Calculated properties

Q: What does PBEsol give for the band of the O-C stretch of CH bonded to two C and O (mixed with the rock of CH3 bonded to C; the higher in wavenumber of 2 such; one mode per cell) at the reacting site after the step O-SiMe3* + [AlMe2(OiPr)]2 → O-Al2Me3(OiPr)2* + SiMe4 (earlier: SiMe3(NMe2) binds at O-H and loses NMe2 as HNMe2) on (101)-oriented alpha-cristobalite SiO2 with 4.9 Q3 Si-OH surface sites per nm² (cell area 1.6 nm²) (remark: not checked against measurements; the product may have lower forms; rough, from few k-points)?
A: The integrated IR absorption intensity per cell, summed over both in-plane polarisations is 1.0 km/mol.